Calculations on C14H14CuN8O12 (P-1) with r2SCAN+rVV10 yield a C45 of -3.8 GPa, a C46 of 3.7 GPa and a C56 of 0.0 GPa.

With DFT (r2SCAN), we obtain for AgBr2F4Pt (C2/m) an interband contribution to ε2 at 3 eV of 4.7 and an interband contribution to ε2 at 5 eV of 1.0.

Calculations on PdRhScZn (F-43m) with DFT (r2SCAN) yield a L* of 77, a color coordinate a* of 1, a CIELAB b* (+ yellow, − blue) of 7 and a chroma (C*ab) of 7.

With r2SCAN+rVV10, we obtain for AgCdCl5Hg (C2/c) an Ag 4d electron count per atom (filled states) of 9.9, an occupied Ag 4d band center relative to the valence band maximum of -1.68 eV, a Hg 5d electron count per atom (filled states) of 9.9, an occupied Hg 5d band center relative to the valence band maximum of -5.92 eV, a Cd 4d electron count per atom (filled states) of 10 and an occupied Cd 4d band center relative to the valence band maximum of -7.36 eV.

With DFT (r2SCAN), we obtain for CuFe4Ni15 (P4/mmm) a saturation magnetization of 1.23 T and a spin polarisation at the Fermi level of -53 %.

With DFT (r2SCAN), we obtain for C2F3La6N (C2/m) a C44 of 50.4 GPa, a C55 of 50.8 GPa, a C66 of 50.5 GPa, a C15 of -13.8 GPa, a C25 of 13.4 GPa and a C35 of -0.7 GPa.

Calculations on Hf2IrN2 (I4/mmm) with DFT (r2SCAN) yield a magnitude of CQ(N) of 1.79 MHz and a highest N NQR frequency of 1.34 MHz.

Calculations on GaO3PSe (P1) with DFT (r2SCAN) yield a P–O nearest-neighbor distance of 1.53 Å, a Ga–O nearest-neighbor distance of 1.84 Å and a P–Se nearest-neighbor distance of 2.21 Å.